DFT results

When ordered In₀.₅Al₀.₅Se (space group I4/mcm, tetragonal) is calculated with TASK, the calculated difference between the minimum direct gap and the fundamental gap with the TASK functional is 0.19 eV.

We ran TASK on pyrite FeS2 (space group Pa-3) and found that its calculated difference between the minimum direct gap and the fundamental gap with the TASK functional is 0.08 eV.

When NaBaP (space group P-62m, hexagonal) is calculated with TASK, the calculated difference between the minimum direct gap and the fundamental gap with the TASK functional is 0.00 eV.

When AgHgZnInSeS₃ (space group Pc, monoclinic) is calculated with TASK, the calculated difference between the minimum direct gap and the fundamental gap with the TASK functional is 0.00 eV.

We ran TASK on AgGaGeSiP₄ (space group I-4, tetragonal) and found that its calculated difference between the minimum direct gap and the fundamental gap with the TASK functional is 0.17 eV.

When Ag₂Cd₂GaAsTe₆ (space group Cm, monoclinic) is calculated with TASK, the calculated difference between the minimum direct gap and the fundamental gap with the TASK functional is 0.01 eV.

We ran TASK on 2H-tungsten(IV) selenide (space group P6₃/mmc, hexagonal) and found that its calculated difference between the minimum direct gap and the fundamental gap with the TASK functional is 0.36 eV.

When BeAu2SiSe4 (space group I-4) is calculated with TASK, the calculated difference between the minimum direct gap and the fundamental gap with the TASK functional is 0.00 eV.

When TiGe₂O₆ (space group P4₂/mnm, tetragonal) is calculated with TASK, the calculated difference between the minimum direct gap and the fundamental gap with the TASK functional is 0.00 eV.

When Al2CTe (space group Pna21) is calculated with TASK, the calculated difference between the minimum direct gap and the fundamental gap with the TASK functional is 0.00 eV.

We ran TASK on LiNb₁₃O₃₃ (space group C2/m, monoclinic) and found that its calculated difference between the minimum direct gap and the fundamental gap with the TASK functional is 0.42 eV.

When SiBCP (space group P3m1) is calculated with TASK, the calculated difference between the minimum direct gap and the fundamental gap with the TASK functional is 1.84 eV.

We ran TASK on metaboric acid (space group Pna2₁, orthorhombic) and found that its calculated difference between the minimum direct gap and the fundamental gap with the TASK functional is 0.05 eV.

When YHf3O3N3 (space group R-3) is calculated with TASK, the calculated difference between the minimum direct gap and the fundamental gap with the TASK functional is 0.43 eV.

When ScAlSe₃ (space group R3m, rhombohedral) is calculated with TASK, the calculated difference between the minimum direct gap and the fundamental gap with the TASK functional is 0.58 eV.

When gallium sesquisulfide (space group Cmc2₁, orthorhombic) is calculated with TASK, the calculated difference between the minimum direct gap and the fundamental gap with the TASK functional is 0.00 eV.

When MgAs₂Cl₂ (space group P-3m1, trigonal) is calculated with TASK, the calculated difference between the minimum direct gap and the fundamental gap with the TASK functional is 0.38 eV.

We ran TASK on BeGe₂O₅ (space group Pnnm, orthorhombic) and found that its calculated difference between the minimum direct gap and the fundamental gap with the TASK functional is 0.02 eV.

When ordered Ge₀.₅Si₀.₅As (space group Cm, monoclinic) is calculated with TASK, the calculated difference between the minimum direct gap and the fundamental gap with the TASK functional is 0.03 eV.

We ran TASK on WBSe3 (space group P-3m1) and found that its calculated difference between the minimum direct gap and the fundamental gap with the TASK functional is 0.27 eV.

We ran TASK on barium diselenide (space group C2/c, monoclinic) and found that its calculated difference between the minimum direct gap and the fundamental gap with the TASK functional is 0.09 eV.

We ran TASK on MgCdInAsSe₂ (space group R3m, rhombohedral) and found that its calculated difference between the minimum direct gap and the fundamental gap with the TASK functional is 0.00 eV.

When AgGaSeS (space group Cc, monoclinic) is calculated with TASK, the calculated difference between the minimum direct gap and the fundamental gap with the TASK functional is 0.00 eV.

We ran TASK on chalcopyrite zinc germanium dinitride and found that its calculated difference between the minimum direct gap and the fundamental gap with the TASK functional is 0.00 eV.

When karrooite (magnesium dititanate) (space group Cmcm, orthorhombic) is calculated with TASK, the calculated difference between the minimum direct gap and the fundamental gap with the TASK functional is 0.05 eV.

When BaC₆Te (space group R3c, rhombohedral) is calculated with TASK, the calculated difference between the minimum direct gap and the fundamental gap with the TASK functional is 0.09 eV.

When Ba₈Al₁₆O₃₁ (space group P1, triclinic) is calculated with TASK, the calculated difference between the minimum direct gap and the fundamental gap with the TASK functional is 0.06 eV.

We ran TASK on Hf₃Sb₂O₉ (space group C2, monoclinic) and found that its calculated difference between the minimum direct gap and the fundamental gap with the TASK functional is 0.30 eV.

When Ti₂SnO₆ (space group C2/c, monoclinic) is calculated with TASK, the calculated difference between the minimum direct gap and the fundamental gap with the TASK functional is 0.05 eV.

We ran TASK on Si₆As₈Se₃ (space group P31m, trigonal) and found that its calculated difference between the minimum direct gap and the fundamental gap with the TASK functional is 0.02 eV.

When HfSn2S4 (space group C2/m) is calculated with TASK, the calculated difference between the minimum direct gap and the fundamental gap with the TASK functional is 0.02 eV.

When Be₂GaO₂(BO₃) (space group Imma, orthorhombic) is calculated with TASK, the calculated difference between the minimum direct gap and the fundamental gap with the TASK functional is 0.03 eV.